Computed values

According to hybrid DFT (HSE06), W_Zn in zincblende zinc(II) sulfide (1 out of 16) has a calculated largest gap near EF of 2.371 eV and a calculated energy of the lowest unoccupied state relative to the highest occupied state of 1.119 eV. In the lab, undoped ZnS (zincblende, F-43m) shows a band gap of 3.8 eV (direct).
According to DFT (PBEsol), V_Si^0 in La1 Rh2 Si1 Zn1 in P4/nmm (supercell size: 30 atoms) has a density of electronic states g(E) within roughly 0.4 eV on either side of the Fermi level of 0.451 states/eV per atom.
At the vdW-DF2 level, a free-standing 2D crystal of Se6 Ta1 Zr2 in R-3 (2L) (remark: doubtful: the average over energy may be far from the value at the Fermi level itself, and can even change the other way) shows a density of electronic states g(E) within roughly 0.2 eV on either side of the Fermi level of 0.561 states/eV per atom.
According to DFT (PBEsol), V_Al^0 in Al3 Ti4 in Cmmm (supercell of 28 atoms, under aluminum-rich conditions) has a defect formation enthalpy ΔHf of 2.54 eV.